TaWN2 (Pmm2); AM05; average DOS within approximately ±0.4 eV of the Fermi level 0.378 states/eV per atom
Ba2OI2 (Ibam); HSE06@PBE; theoretical largest gap near EF 4.282 eV; theoretical HOMO-LUMO gap 4.282 eV
PtCuAl4 (Cmme), (110) facet, 8.9 Å slab; DFT (PBE); work function 4.26 eV
In2AlSb3 (I-4m2), (100) surface, 4.5 Å film; WC; ionization potential (IP) 4.74 eV
RuCo3Ni2 (Pmmm); PET-OMat-S (machine-learned potential); formation energy per atom 0.08 eV atom⁻¹
NaC (I41/acd), (110) facet, 4.7 Å slab; PBE0@PBE; theoretical bandgap energy 5.50 eV
GaAlAsSb (R3m), Se substituting for As, under +2% of biaxial strain in the (0001) plane (on the ordered crystal's own axes), 1 in 7; PET-OMat-S (machine-learned potential); ΔE_sub -0.08 eV
monoclinic ZrO2 (P21/c), (010) surface, 5.2 Å film; DFT (PBEsol) (remark: doubtful: the cell's symmetry or starting geometry may have kept it from a lower structure); ionization potential (IP) 3.80 eV